First-principles data

Task: estimate the r2SCAN result for NiZn2 (space group Pnma).
Answer: ρ 8.55 g/cc, E_hull (compound itself excluded from the hull) 35 meV/atom, crystal binding energy relative to isolated atoms 2.72 eV/atom and density of states at the Fermi level 0.43 per eV per atom

Q: What does r²SCAN+U give for orthorhombic strontium tungsten oxide (Sr₃WO₆) (space group Pnma)?
A: The ρ is 6.31 g/cc and the E_hull (compound itself excluded from the hull) is -21 meV/atom.

Task: estimate the r2SCAN result for TiO2(B) (space group C2/m).
Answer: ρ 3.72 g/cc, E_hull (compound itself excluded from the hull) -149 meV/atom and crystal binding energy relative to isolated atoms 6.78 eV/atom
Measurements on it find a density of 3.73 g/cm³ (TiO2(B), monoclinic). Measurements on TiO2 (phase not stated) find a cohesive energy of 6.62 eV per atom.

Task: estimate the PBEsol result for monoclinic zirconium titanium nitride (ZrTi₃N₃) (space group Cm).
Answer: ρ 5.78 g/cc, E_hull (compound itself excluded from the hull) 30 meV/atom and density of states at the Fermi level 0.48 per eV per atom

Task: estimate the r²SCAN+rVV10 result for trigonal bismuth telluride (Bi₂Te) (space group P3̄m1).
Answer: ρ 9.05 g/cc, E_hull (compound itself excluded from the hull) 148 meV/atom, crystal binding energy relative to isolated atoms 2.54 eV/atom and density of states at the Fermi level 0.61 per eV per atom

Task: estimate the r²SCAN+U result for Ra2U2O7 (space group Fd-3m).
Answer: ρ 8.73 g/cc and E_hull (compound itself excluded from the hull) 97 meV/atom

Task: estimate the r2SCAN result for tetragonal Y₄SiS₃ (space group I4/mmm).
Answer: ρ 4.49 g/cc, E_hull (compound itself excluded from the hull) -9 meV/atom and density of states at the Fermi level 0.31 per eV per atom

Q: What does r2SCAN give for tetragonal CdZn₂Ge₃As₂P₄ (space group I4̄2d)?
A: The ρ is 4.71 g/cc, the E_hull (compound itself excluded from the hull) is 26 meV/atom and the crystal binding energy relative to isolated atoms is 3.13 eV/atom.

Q: What does r2SCAN give for Na2B3C3 (space group P63/mcm)?
A: The ρ is 2.27 g/cc, the E_hull (compound itself excluded from the hull) is 102 meV/atom, the crystal binding energy relative to isolated atoms is 5.50 eV/atom and the density of states at the Fermi level is 0.23 per eV per atom.

Q: What does r2SCAN give for orthorhombic NiSi₃P₄ (space group Pmn2₁)?
A: The ρ is 3.20 g/cc, the E_hull (compound itself excluded from the hull) is 14 meV/atom and the crystal binding energy relative to isolated atoms is 4.31 eV/atom.

Q: What does r²SCAN+rVV10 give for orthorhombic potassium cadmium chloride (KCdCl₃) (space group Pnma)?
A: The ρ is 3.32 g/cc, the E_hull (compound itself excluded from the hull) is 17 meV/atom and the crystal binding energy relative to isolated atoms is 3.02 eV/atom.
As measured, it has a density of 3.33 g/cm³ (E24).

Task: estimate the r²SCAN+rVV10 result for InAsTe3 (space group C2/m).
Answer: ρ 6.30 g/cc, E_hull (compound itself excluded from the hull) 37 meV/atom and crystal binding energy relative to isolated atoms 2.82 eV/atom

Q: What does r2SCAN give for monoclinic CaLaCoPtO₆ (space group Pc)?
A: The ρ is 7.64 g/cc and the E_hull (compound itself excluded from the hull) is 51 meV/atom.

Q: What does r2SCAN give for hexagonal zirconium tin oxide (Zr₅Sn₃O) (space group P6₃/mcm)?
A: The ρ is 7.74 g/cc, the E_hull (compound itself excluded from the hull) is 13 meV/atom, the crystal binding energy relative to isolated atoms is 5.71 eV/atom and the density of states at the Fermi level is 0.55 per eV per atom.

Q: What does r²SCAN+rVV10 give for tetragonal Lu₃NbOs₄ intermetallic (space group P4/mmm)?
A: The ρ is 16.35 g/cc, the E_hull (compound itself excluded from the hull) is 81 meV/atom, the crystal binding energy relative to isolated atoms is 7.17 eV/atom and the density of states at the Fermi level is 0.48 per eV per atom.

Q: What does r²SCAN+rVV10 give for (H3O)NO3 (space group R-3)?
A: The ρ is 1.88 g/cc, the E_hull (compound itself excluded from the hull) is 13 meV/atom and the crystal binding energy relative to isolated atoms is 3.63 eV/atom.
Experimentally, (H3O)NO3 (solid, Pna21) has a density of 1.764 g/cm³ (194 K).

Task: estimate the r²SCAN+rVV10 result for tetragonal MgSi₅P₂ (space group P4̄m2).
Answer: ρ 2.30 g/cc, E_hull (compound itself excluded from the hull) 62 meV/atom and crystal binding energy relative to isolated atoms 4.32 eV/atom

Q: What does r²SCAN+rVV10 give for rhombohedral calcium indium nitride (CaIn₂N₂) (space group R3̄m)?
A: The ρ is 6.13 g/cc and the crystal binding energy relative to isolated atoms is 4.05 eV/atom.

Task: estimate the r2SCAN result for orthorhombic Sc₂GaAl₅ intermetallic (space group Pmmm).
Answer: ρ 3.61 g/cc, E_hull (compound itself excluded from the hull) -1 meV/atom, crystal binding energy relative to isolated atoms 4.10 eV/atom and density of states at the Fermi level 0.30 per eV per atom

Q: What does r²SCAN+rVV10 give for tetragonal LaSbSe (space group P4/nmm)?
A: The ρ is 6.75 g/cc, the E_hull (compound itself excluded from the hull) is 7 meV/atom, the crystal binding energy relative to isolated atoms is 5.01 eV/atom and the density of states at the Fermi level is 0.07 per eV per atom.

Q: What does r2SCAN give for cubic palladium uranium selenide (Pd₃USe₄) (space group Pm3̄n)?
A: The ρ is 8.42 g/cc, the E_hull (compound itself excluded from the hull) is -24 meV/atom, the crystal binding energy relative to isolated atoms is 4.31 eV/atom and the density of states at the Fermi level is 0.29 per eV per atom.

Q: What does r2SCAN give for ThCr2Si2-type PrIr₂Si₂?
A: The ρ is 11.19 g/cc, the E_hull (compound itself excluded from the hull) is -100 meV/atom and the density of states at the Fermi level is 0.39 per eV per atom.

Q: What does r²SCAN+rVV10 give for Tb3HfS6 (space group Pnnm)?
A: The ρ is 6.80 g/cc, the E_hull (compound itself excluded from the hull) is 4 meV/atom and the density of states at the Fermi level is 0.20 per eV per atom.

Task: estimate the r²SCAN+U result for CaV2O6 (space group Pbcn).
Answer: ρ 3.90 g/cc and E_hull (compound itself excluded from the hull) 9 meV/atom

Task: estimate the r²SCAN+U result for monoclinic manganese titanium oxide (Mn₃TiO₈) (space group Pm).
Answer: ρ 4.55 g/cc and E_hull (compound itself excluded from the hull) 29 meV/atom

Q: What does r²SCANh give for monoclinic NaPrFeAlO₆ (space group P2₁/m)?
A: The ρ is 5.55 g/cc and the E_hull (compound itself excluded from the hull) is 91 meV/atom.

Task: estimate the optB86b-vdW result for orthorhombic Ag₂Bi₄O₆(CO₃) (space group Fmm2).
Answer: ρ 8.47 g/cc and E_hull (compound itself excluded from the hull) 35 meV/atom

Q: What does r²SCAN+rVV10 give for tetragonal GeSiS₄ (space group P4̄m2)?
A: The ρ is 2.94 g/cc, the E_hull (compound itself excluded from the hull) is 47 meV/atom and the crystal binding energy relative to isolated atoms is 4.06 eV/atom.

Q: What does r2SCAN give for cubic Mg₄B₆O₁₂S (space group I4̄3m)?
A: The ρ is 2.83 g/cc, the E_hull (compound itself excluded from the hull) is -4 meV/atom and the crystal binding energy relative to isolated atoms is 6.17 eV/atom.

Task: estimate the r2SCAN result for cubic Hf₈ReOs₇ intermetallic (space group Pm3̄m).
Answer: ρ 17.87 g/cc, E_hull (compound itself excluded from the hull) -2 meV/atom, crystal binding energy relative to isolated atoms 7.94 eV/atom and density of states at the Fermi level 0.16 per eV per atom

Q: What does r²SCAN+U give for monoclinic thallium iron fluoride (TlFeF₄) (space group P2₁/m)?
A: The ρ is 5.79 g/cc and the E_hull (compound itself excluded from the hull) is 6 meV/atom.

Q: What does r²SCAN+U give for monoclinic holmium nickel tantalum oxide (Ho₃Ni₂TaO₉) (space group P2₁/c)?
A: The ρ is 9.07 g/cc.